1. ZnGa2SiSb4 (I-4, No. 82): HSE06+D3 mean atomic volume 27.0 Å^3/atom
2. AgPbAuO2 (C2/c, No. 15): r²SCAN+rVV10 calculated energy gap 1.61 eV
3. Ho5In3 (I4/mcm, No. 140): PBEsol mean atomic volume 27.2 Å^3/atom
4. PrAlSi (I4_1md, No. 109): r²SCAN (remark: 4f moments left out) magnetization M 0.00 μ_B/atom